Calculated properties

1. orthorhombic Hg2 K2 Pd1(101) surface (Cmce): r2SCAN+rVV10 work function 2.38 eV
2. monoclinic Fe1 Ge2 O7 Pr1 (P21/c): r2SCAN+U (remark: 4f levels left out) theoretical band gap 2.95 eV
3. tetragonal Cu4 V3(001) surface (I4/mmm): RPBE adsorption energy of O by RPBE 0.93 eV, adsorption energy of CO by RPBE -0.80 eV, adsorption energy of O less that of CO by RPBE 1.73 eV
4. rhombohedral Ni5 O8 (R-3m): r2SCAN+U+rVV10 volume 10.1 Å³ per atom
5. orthorhombic Ba1 Pd1 Se1 (Cmcm): r2SCANh theoretical least direct gap 0.94 eV, theoretical band gap with spin-orbit coupling 0.92 eV, density 6.42 g/cm³, energy above competing phases 163 meV/atom
6. hexagonal Al1 La3 Ni1 O7 (P63): HSE theoretical band gap 4.55 eV
7. monoclinic SrO2·8H2O(010) surface (P2/c), another termination: r²SCAN (remark: may be polar) surface energy 0.31 J/m²
8. cubic Ca6 O8 Zr1 (Fm-3m): HSE theoretical least direct gap 5.76 eV
9. HfNi4P4 (P4/mmm): r²SCAN shear modulus 52 GPa, Young's modulus 140 GPa
10. trigonal N11 Na1 Nb4 Sc2 Ti4 (P-3m1): r²SCAN bulk modulus 246 GPa
11. cubic Ir2 N1 Ta4 (Fd-3m): r²SCAN net moment 0.00 μB per atom
12. La3BiMgO4 (I4mm), elements: metals: r²SCAN energy of the cheapest swap of two unlike atoms 1.73 eV